Calculated properties

Within PBE, the (100) surface of FeB-type titanium monosilicide (Pnma) (13.1 Å thick film) is found to have an avg. NN distance rNN of 2.471 Å, a separation of the film's two opposite outermost atomic planes of 11.44 Å and a min. internuclear distance of 2.385 Å.